DFT results

compound	case	functional	remark	result
amorphous SiO2 slab with a surface OH density of 4.1 nm⁻² bearing the O-Ru(CO)3(tmm·H)* species from addition of Ru(tmm)(CO)3 to O-H*	reaction Ru(CO)3(tmm·H)* + H2 → RuH(CO)3(tmm·H)* + H* (with that H on an atom that held the fragment), in-plane cell area 1.45 nm²	ωB97M-V//r2SCAN+rVV10	not checked against measurements; a product has no bond to the surface, and might desorb; one patch of a glass that a learned potential made; other bonds change too; the slab has a lower form	ΔE, separated reactants → adsorbed products -0.46 eV
(001)-oriented SrIrO3/P4mm-BaTiO3/SrIrO3 heterostructure with IrO2-terminated electrodes under short-circuit boundary conditions	17 cation planes thick, ending in BaO, cubic perovskite SrIrO3 strained to fit the film, abrupt single-domain model, planes counted from the interface that the polarization points away from	r2SCAN+rVV10	not checked against measurements	out-of-plane polar shift between the cation and anion sublattices at cation layer 7 0.05 Å; out-of-plane polar shift between the cation and anion sublattices at cation layer 8 0.07 Å; out-of-plane polar shift between the cation and anion sublattices at cation layer 9 0.05 Å; out-of-plane polar shift between the cation and anion sublattices at cation layer 10 0.07 Å; out-of-plane polar shift between the cation and anion sublattices at cation layer 11 0.05 Å; out-of-plane polar shift between the cation and anion sublattices at cation layer 12 0.07 Å
interstitial N at the coincidence interface of Si-terminated CoSi2(111) with N-terminated WC-type TaN(0001)	one impurity atom per 0.86 nm², near-coincidence match of 7:12 surface cells, in-plane rotation 10.9°, misfit accommodated by straining TaN -2.2% and -2.2%	r2SCAN	not checked against measurements; an idealized interface, with no sites tried inside the TaN; a lower structure may exist; the clean interface may be only metastable; the conductor would break within itself first; the fracture surfaces are metastable	surface segregation energy of an interstitial solute from bulk CoSi2 onto the CoSi2 fracture surface (< 0 when bound) -1.20 eV
MoH2(cyclo[CCHCHCHCH])Cp adsorbed on Si-terminated hexagonal MoSi2(10-11)	-	rev-vdW-DF2	-	sum of net atomic Bader charges over the adsorbate -0.93 e; work function change upon adsorption at one adsorbate per 1.78 nm² -0.91 eV; highest harmonic vibrational frequency of the adsorbate 3160 1/cm